Al7BN8 (Cm), tin replacing boron, chemically ordered alloy by DD-RSH-CAM => shortest Sn–N bond length, q = +1 2.04 Å, Sn dopant offset from the lattice site at q = +1 0.08 Å, shortest Sn–N bond length, q = -1 2.13 Å, Sn dopant offset from the lattice site at q = -1 0.16 Å
wurtzite InN (P63mc), Sn on In's site by r²SCAN => shortest Sn–N bond length, q = +1 2.09 Å, Sn dopant offset from the lattice site at q = +1 0.00 Å
ordered Sc0.125Al0.875N (Cm), tin replacing aluminum, ordered compound, not a random alloy, Wyckoff site 2a, 4 × N at d_avg = 1.91 Å by DD-RSH-CAM => shortest Sn–N bond length, q = +1 2.01 Å, Sn dopant offset from the lattice site at q = +1 0.03 Å, shortest Sn–N bond length, q = -1 2.11 Å, Sn dopant offset from the lattice site at q = -1 0.24 Å, shortest Sn–N bond length, q = -2 2.26 Å, Sn dopant offset from the lattice site at q = -2 0.24 Å